Computed values

Formula; Space group; Case; Theory; Computed bandgap energy [eV]
BiCuF₂S; #63; -; N12-SX; 3.10
BrCsF₂Sn(010) surface; #8; 3.6 Å film; HSE; 3.96
Al₄Cu₂Ti(112̄0) surface; #160; 5.6 Å film; rev-vdW-DF2; 0.00
Ba₂La₄O₂Sb₃(101) surface; #139; 14.5 Å film; HSE; 0.00
Be2CdSe3; Fdd2; (010) surface, 17.4 Å film; HSE; 3.35
AsRhZr(010) surface; #62; 5.9 Å film; WC; 0.00
Ni₄RhTa; #216; -; rev-vdW-DF2; 0.00
CsMgTlTe2; C2/m; -; r2SCANh; 2.15
ordered SrZn₀.₇₅Hg₀.₂₅O₂; #166; -; DD-RSH-CAM; 5.42
Au₄Cu₃InSn₄; #12; -; GGA-PBEsol; 0.00
ordered In₀.₂Ga₀.₈As₀.₂Sb₀.₈(100) surface; #44; 8.7 Å film; HISS+SOC; 1.37
RbTlS; P3m1; (11-20) surface, 10.7 Å film; HSE; 2.23